With hybrid DFT (HSE06), we obtain for the V_O-S_O complex in alpha-quartz SiO2 (charge -1, spin 1/2, about C1 symmetry, nucleus: S with 2 Si at 2.07 to 2.15 Å, part of the defect, 2.15 Å from the atom with the most spin) (remark: a lower, rearranged state exists; the isotropic part lacks core polarization) a ³³S HFC tensor principal component (smallest in magnitude) of -1.32 MHz, an intermediate-magnitude principal value of the ³³S hyperfine tensor of -4.20 MHz and a largest-magnitude principal value of the ³³S hyperfine tensor of -4.73 MHz.